Calculations on IrAuF8 (space group P21) with GGA-PBE yield a highest magnetic moment on any atom of 1.11 μB, a volume magnetization μ0M of 0.00 T, a spin polarization ratio at the Fermi energy (absolute value) of 0.0 % and a ferromagnetic stabilization energy relative to the lowest competing magnetic order of -1 meV per magnetic atom. Calculations on K2WCl6 (space group I4/mmm) with r2SCAN+rVV10 yield a highest magnetic moment on any atom of 1.16 μB, a volume magnetization μ0M of 0.00 T and a ferromagnetic stabilization energy relative to the lowest competing magnetic order of -5 meV per magnetic atom. With r²SCAN, we obtain for Co5Gd2B4 (space group Fmmm) a highest magnetic moment on any atom of 7.06 μB, a volume magnetization μ0M of 1.27 T, a spin polarization ratio at the Fermi energy (absolute value) of 24 % and a ferromagnetic stabilization energy relative to the lowest competing magnetic order of -1 meV per magnetic atom. Calculations on fergusonite ytterbium orthoniobate with r²SCAN yield a highest magnetic moment on any atom of 0.94 μB, a volume magnetization μ0M of 0.16 T and a ferromagnetic stabilization energy relative to the lowest competing magnetic order of 0.0 meV per magnetic atom. Calculations on MnRhIr (space group P4/mmm) with r²SCAN yield a highest magnetic moment on any atom of 3.50 μB, a volume magnetization μ0M of 0.00 T, a spin polarization ratio at the Fermi energy (absolute value) of 0.0 % and a ferromagnetic stabilization energy relative to the lowest competing magnetic order of -352 meV per magnetic atom. Calculations on Fe4HoGe2 (space group Pnnm) with GGA-PBE (remark: 4f moments left out) yield a highest magnetic moment on any atom of 1.99 μB, a volume magnetization μ0M of 0.00 T, a spin polarization ratio at the Fermi energy (absolute value) of 0.0 % and a ferromagnetic stabilization energy relative to the lowest competing magnetic order of -58 meV per magnetic atom. Calculations on Np2CsO7 (space group P21) with r²SCAN (remark: the magnetic order is undecided) yield a highest magnetic moment on any atom of 0.92 μB, a volume magnetization μ0M of 0.00 T and a ferromagnetic stabilization energy relative to the lowest competing magnetic order of 0.0 meV per magnetic atom. With PBE0, we obtain for ReLaRa2O6 (space group Fm-3m) a highest magnetic moment on any atom of 0.90 μB, a volume magnetization μ0M of 0.00 T and a ferromagnetic stabilization energy relative to the lowest competing magnetic order of -50 meV per magnetic atom. With r2SCAN+U+rVV10, we obtain for manganese(III) orthophosphate (MnPO4) (space group C2/c) (remark: the magnetic order is undecided) a highest magnetic moment on any atom of 3.32 μB, a volume magnetization μ0M of 0.62 T and a ferromagnetic stabilization energy relative to the lowest competing magnetic order of 0.5 meV per magnetic atom. Calculations on Li2TiVO4 (space group P-1) with r²SCAN yield a highest magnetic moment on any atom of 1.78 μB, a volume magnetization μ0M of 0.00 T and a ferromagnetic stabilization energy relative to the lowest competing magnetic order of -177 meV per magnetic atom. With r²SCAN, we obtain for CrCaLi2O4 (space group I-42m) a highest magnetic moment on any atom of 1.51 μB, a volume magnetization μ0M of 0.00 T and a ferromagnetic stabilization energy relative to the lowest competing magnetic order of -3 meV per magnetic atom. Calculations on Cs3FeBr5 (space group I4/mcm) with r2SCAN+U (remark: the magnetic order is undecided) yield a highest magnetic moment on any atom of 3.55 μB, a volume magnetization μ0M of 0.13 T and a ferromagnetic stabilization energy relative to the lowest competing magnetic order of 0.0 meV per magnetic atom. Calculations on MnCo3O4 (space group Pmn21) with r2SCAN+U yield a highest magnetic moment on any atom of 3.96 μB, a volume magnetization μ0M of 0.48 T and a ferromagnetic stabilization energy relative to the lowest competing magnetic order of -90 meV per magnetic atom. Calculations on Mo3Mn2O9F4 (space group P1) with r2SCAN+U yield a highest magnetic moment on any atom of 4.15 μB, a volume magnetization μ0M of 0.00 T and a ferromagnetic stabilization energy relative to the lowest competing magnetic order of -18 meV per magnetic atom. With r²SCAN, we obtain for Ti3Fe2RuGe3 (space group Amm2) a highest magnetic moment on any atom of 2.23 μB, a volume magnetization μ0M of 0.00 T, a spin polarization ratio at the Fermi energy (absolute value) of 0.0 % and a ferromagnetic stabilization energy relative to the lowest competing magnetic order of -56.1 meV per magnetic atom. With GGA-PBE, we obtain for Ag2CuMnO4 (space group P2/m) a highest magnetic moment on any atom of 2.39 μB, a volume magnetization μ0M of 0.00 T and a ferromagnetic stabilization energy relative to the lowest competing magnetic order of -1 meV per magnetic atom. Calculations on V2CrAl3O12 (space group C2/m) with r²SCAN (remark: the magnetic order is undecided) yield a highest magnetic moment on any atom of 0.77 μB, a volume magnetization μ0M of 0.06 T and a ferromagnetic stabilization energy relative to the lowest competing magnetic order of 0.0 meV per magnetic atom. With r²SCAN, we obtain for SnMn2Li3As (space group Imma) a highest magnetic moment on any atom of 4.02 μB, a volume magnetization μ0M of 0.00 T and a ferromagnetic stabilization energy relative to the lowest competing magnetic order of -296 meV per magnetic atom. Calculations on VCrO5 (space group Pnma) with r2SCAN+rVV10 yield a highest magnetic moment on any atom of 0.76 μB, a volume magnetization μ0M of 0.14 T and a ferromagnetic stabilization energy relative to the lowest competing magnetic order of 0.6 meV per magnetic atom. Calculations on La10Co2Si5 (space group I422) with r²SCAN yield a highest magnetic moment on any atom of 0.15 μB, a volume magnetization μ0M of 0.03 T, a spin polarization ratio at the Fermi energy (absolute value) of 16 % and a ferromagnetic stabilization energy relative to the lowest competing magnetic order of 64 meV per magnetic atom. Calculations on Mn2SrO4 (space group P2/c) with r2SCAN+U+rVV10 yield a highest magnetic moment on any atom of 3.29 μB, a volume magnetization μ0M of 0.00 T and a ferromagnetic stabilization energy relative to the lowest competing magnetic order of -55 meV per magnetic atom. With GGA-PBE, we obtain for Y2MnRhO6 (space group P21/c) a highest magnetic moment on any atom of 2.94 μB, a volume magnetization μ0M of 0.00 T and a ferromagnetic stabilization energy relative to the lowest competing magnetic order of -32 meV per magnetic atom. With r2SCAN+U, we obtain for Cr2OF3 (space group C2) a highest magnetic moment on any atom of 2.99 μB, a volume magnetization μ0M of 0.00 T and a ferromagnetic stabilization energy relative to the lowest competing magnetic order of -14 meV per magnetic atom. With r²SCAN, we obtain for RhCoFe2N (space group P4/mmm) a highest magnetic moment on any atom of 2.81 μB, a volume magnetization μ0M of 1.78 T, a spin polarization ratio at the Fermi energy (absolute value) of 69 % and a ferromagnetic stabilization energy relative to the lowest competing magnetic order of 68 meV per magnetic atom. With GGA-PBE, we obtain for CoGdO3 (space group Pnma) a highest magnetic moment on any atom of 6.78 μB, a volume magnetization μ0M of 0.00 T and a ferromagnetic stabilization energy relative to the lowest competing magnetic order of -2 meV per magnetic atom. Calculations on Cr3Li5O8 (space group P1) with r2SCAN+U yield a highest magnetic moment on any atom of 2.32 μB, a volume magnetization μ0M of 0.61 T and a ferromagnetic stabilization energy relative to the lowest competing magnetic order of 2 meV per magnetic atom. With r2SCAN+U, we obtain for K2CoPdF6 (space group R32) a highest magnetic moment on any atom of 2.64 μB and a volume magnetization μ0M of 0.00 T. Calculations on CoAcO3 (space group Imma) with HSE yield a highest magnetic moment on any atom of 3.02 μB and a volume magnetization μ0M of 0.00 T. With r²SCAN, we obtain for Mn3Os (space group P4/mmm) a highest magnetic moment on any atom of 3.61 μB, a volume magnetization μ0M of 0.81 T, a spin polarization ratio at the Fermi energy (absolute value) of 17 % and a ferromagnetic stabilization energy relative to the lowest competing magnetic order of -468 meV per magnetic atom. With r2SCAN+U, we obtain for MnSe2O5 (space group Pbcn) a highest magnetic moment on any atom of 4.27 μB, a volume magnetization μ0M of 0.00 T and a ferromagnetic stabilization energy relative to the lowest competing magnetic order of -3 meV per magnetic atom. Calculations on SrV2P4O14 (space group P-1) with r2SCAN+U (remark: the magnetic order is undecided) yield a highest magnetic moment on any atom of 1.55 μB, a volume magnetization μ0M of 0.18 T and a ferromagnetic stabilization energy relative to the lowest competing magnetic order of 0.0 meV per magnetic atom. Calculations on GdBrCl (space group P-3m1) with r2SCAN+rVV10 yield a highest magnetic moment on any atom of 7.30 μB, a volume magnetization μ0M of 1.12 T and a ferromagnetic stabilization energy relative to the lowest competing magnetic order of 0.0 meV per magnetic atom.